When ZnHgSTe (space group R3m) is calculated with PBEsol+D3, the calculated energy band gap is 0.00 eV.

When a sheet of As2Te3 (space group C2/m) (3 layers) is calculated with r2SCAN+rVV10, the calculated energy band gap is 0.58 eV. When bulk As2Te3 (monoclinic, C2/m) is measured, the band gap is 1.0 eV (0 K).

We ran GGA-PBEsol on the (001) surface of rock-salt CsCl (space group Fm-3m) (6.9 Å film) and found that its calculated energy band gap is 4.73 eV. When bulk CsCl (CsCl type, Pm-3m) is measured, the band gap is 8.3 eV (mostly low-temperature values).

We ran HSE06@PBE on a (110)-oriented surface of NaLiSe (space group F-43m) (9.2 Å thick) (remark: doubtful: the cells may differ in a second way, such as a distortion that only some of them made, so their differences needn't come from the stated change) and found that its calculated energy band gap is 3.15 eV.

We ran GGA-PBE on a (110)-oriented surface of Heusler ZrCu2Al (space group Fm-3m) (8.7 Å thick) and found that its calculated energy band gap is 0.00 eV.

We ran GGA-PBE on a (11-20)-oriented surface of AgCuCl2 (space group P3m1) (5.9 Å thick) and found that its calculated energy band gap is 1.54 eV.

We ran r2SCAN+rVV10 on a (110) thin film of AlSb (~13 Å thick) and found that its calculated energy band gap is 0.83 eV.

We ran LDA on a (11-20)-oriented surface of Al2NP (space group P3m1) (5.2 Å thick) and found that its calculated energy band gap is 1.40 eV.